Simulation summary

Ca/Hf co-doped BaTiO3 perovskite (1 Ca replacing Ba and 1 Hf replacing Ti per 8 f.u.), one SQS realization, zero-stress geometry, s.g. R3m / r2SCAN+rVV10 (remark: not checked against measurements) / effective co-ordination number of calcium: 9.1 / largest deviation of Ca from its ideal lattice site: 0.38 angstrom / average Ti bond length: 1.943 angstrom / shortest Ti bond length: 1.855 angstrom / effective co-ordination number of titanium: 5.1 / largest deviation of Ti from its ideal lattice site: 0.21 angstrom